First-principles data

adsorbed HI on Mo(110) with preadsorbed CH2CHCH2 at 2.7 per nm², slab area 1.12 × 10⁻¹⁴ cm² per cell
functional: RPBE//rev-vdW-DF2
remark: the same calculation in rev-vdW-DF2 missed its lab check on clean surfaces
E_ads (negative if bound): -0.06 eV

adsorbed atomic I on (0001)-oriented ruthenium precovered with 1.9 × 10¹⁴ EtCp ligands/cm², slab area 1.59 × 10⁻¹⁴ cm² per cell
functional: rev-vdW-DF2
remark: this method missed its lab check on clean surfaces
E_ads (negative if bound): -3.56 eV

Ir(C2H4)2(acac) adsorbed on Ir(111) precovered with 2.5 acac per nm², 1.61 nm² cell, acac: acetylacetonate
functional: RPBE//rev-vdW-DF2
remark: the same calculation in rev-vdW-DF2 missed its lab check on clean surfaces
E_ads (negative if bound): 0.53 eV

Al(CH3)3 adsorbed on the Rh(100) surface
functional: optB88-vdW//rev-vdW-DF2
remark: the same calculation in rev-vdW-DF2 missed its lab check
E_ads (negative if bound): -2.20 eV
ΔE_f (vs. Al(s), CH4(g), H2(g)): -0.38 eV